{"formula": "LaAlO3", "sg": "I4/mcm", "case": "neutral F interstitial, 40-atom cell", "xc": "PBE", "greatest distance moved by any host atom [Å]": 1.308}
{"formula": "Hf₄ZrN₅", "sg": "C2/m", "case": "Hᵢ×, simulation box of 30 atoms", "xc": "r2SCAN", "greatest distance moved by any host atom [Å]": 0.117}
{"formula": "Li₂S", "sg": "Immm", "case": "Sᵢ×, biaxially strained by +3.6% in the (110) plane, cell of 24 atoms", "xc": "PBE", "greatest distance moved by any host atom [Å]": 1.012}
{"formula": "HfSnSiGeO8", "sg": "I-4m2", "case": "neutral H interstitial, 24-atom cell", "xc": "r2SCAN", "greatest distance moved by any host atom [Å]": 0.457}
{"formula": "In₅Sn", "sg": "R32", "case": "Oᵢ×, biaxially strained by +2% in the (0001) plane, cell of 24 atoms", "xc": "PBEsol", "greatest distance moved by any host atom [Å]": 0.234}
{"formula": "NbSeTe", "sg": "P3m1", "case": "Nbᵢ×, simulation box of 36 atoms", "xc": "PBE+D3(BJ)", "greatest distance moved by any host atom [Å]": 0.178}
{"formula": "Si₄GeC₃", "sg": "P-43m", "case": "Cᵢ×, simulation box of 32 atoms", "xc": "PBE", "greatest distance moved by any host atom [Å]": 0.671}
{"formula": "Ba3AlAs3", "sg": "Cmce", "case": "neutral Cu interstitial, 28-atom cell", "xc": "PBEsol", "greatest distance moved by any host atom [Å]": 0.666}
{"formula": "fcc Ru", "case": "Ruᵢ×, simulation box of 27 atoms", "xc": "LDA", "greatest distance moved by any host atom [Å]": 1.040}
{"formula": "TaMo₂ReS₈", "sg": "Pmm2", "case": "Moᵢ×, simulation box of 24 atoms", "xc": "PBE+D3(BJ)", "greatest distance moved by any host atom [Å]": 0.975}
{"formula": "ZrSi₅N₈", "sg": "I-4", "case": "Oᵢ×, simulation box of 28 atoms", "xc": "LDA", "greatest distance moved by any host atom [Å]": 0.492}
{"formula": "3C-SiC", "sg": "F-43m", "case": "neutral C interstitial, 54-atom cell", "xc": "PBEsol", "greatest distance moved by any host atom [Å]": 0.650}
{"formula": "BiTeCl", "sg": "P6₃mc", "case": "Liᵢ×, -1% biaxial strain in the (0001) plane of the ordered structure, 24-atom supercell", "xc": "PBE+D3(BJ)", "greatest distance moved by any host atom [Å]": 0.182}
{"formula": "Sc₂InGaO₆", "sg": "R3", "case": "Gaᵢ×, simulation box of 40 atoms", "xc": "PBEsol", "greatest distance moved by any host atom [Å]": 1.589}
{"formula": "LuScSbBi", "sg": "R3m", "case": "Liᵢ×, simulation box of 28 atoms", "xc": "PBE", "greatest distance moved by any host atom [Å]": 0.186}
{"formula": "2H-WS₂", "sg": "P6₃/mmc", "case": "Sᵢ×, simulation box of 24 atoms", "xc": "rev-vdW-DF2", "greatest distance moved by any host atom [Å]": 1.002}
{"formula": "W₅Mo₂C₇", "sg": "Cm", "case": "Hᵢ×, simulation box of 42 atoms", "xc": "r2SCAN", "greatest distance moved by any host atom [Å]": 0.067}
{"formula": "willemite-II Si₃N₄", "case": "Oᵢ×, simulation box of 28 atoms", "xc": "PBEsol", "greatest distance moved by any host atom [Å]": 0.511}
{"formula": "MoFe₂B₄", "sg": "Immm", "case": "V_B× (9-fold site), simulation box of 35 atoms", "xc": "PBEsol", "greatest distance moved by any host atom [Å]": 0.089}
{"formula": "L12 MnPt3", "sg": "Pm-3m", "case": "neutral H interstitial, 32-atom cell", "xc": "PBE", "greatest distance moved by any host atom [Å]": 0.074}
{"formula": "Ba₂Ag₂CS", "sg": "P-6m2", "case": "Liᵢ×, simulation box of 24 atoms", "xc": "PBEsol", "greatest distance moved by any host atom [Å]": 0.225}
{"formula": "YTi2Ga4", "sg": "I4/mmm", "case": "neutral H interstitial, 28-atom cell", "xc": "LDA", "greatest distance moved by any host atom [Å]": 0.109}
{"formula": "Ga₂SeS", "sg": "P-6m2", "case": "Fᵢ×, simulation box of 32 atoms", "xc": "PBE+D3(BJ)", "greatest distance moved by any host atom [Å]": 0.066}
{"formula": "SnGe3", "sg": "R3m", "case": "neutral Ge interstitial, 28-atom cell", "xc": "PBEsol", "greatest distance moved by any host atom [Å]": 0.125}
{"formula": "CdZn2O3", "sg": "Cmc21", "case": "neutral Cd interstitial, 24-atom cell", "xc": "r2SCAN", "greatest distance moved by any host atom [Å]": 1.967}
{"formula": "2H-MoSe₂", "case": "Liᵢ×, simulation box of 24 atoms", "xc": "PBE+D3(BJ)", "greatest distance moved by any host atom [Å]": 0.985}
{"formula": "α-cristobalite GeO₂", "sg": "P4₁2₁2", "case": "Oᵢ×, simulation box of 24 atoms", "xc": "PBEsol", "greatest distance moved by any host atom [Å]": 0.626}
{"formula": "Si₅C", "sg": "Imm2", "case": "V_Si× (next to 1 C), simulation box of 30 atoms", "xc": "PBEsol", "greatest distance moved by any host atom [Å]": 0.508}
{"formula": "In₂GaAlN₄", "sg": "I-4", "case": "Oᵢ×, simulation box of 32 atoms", "xc": "PBE", "greatest distance moved by any host atom [Å]": 0.635}
{"formula": "CsBC₇", "sg": "Amm2", "case": "Oᵢ×, simulation box of 36 atoms", "xc": "PBEsol", "greatest distance moved by any host atom [Å]": 0.231}
{"formula": "K₄ICl₃", "sg": "Pm-3m", "case": "Oᵢ×, simulation box of 32 atoms", "xc": "r2SCAN", "greatest distance moved by any host atom [Å]": 0.573}
{"formula": "Si₇C₅Ge₂", "sg": "P1", "case": "V_Si× (site 7 of 7), simulation box of 28 atoms", "xc": "PBE", "greatest distance moved by any host atom [Å]": 0.419}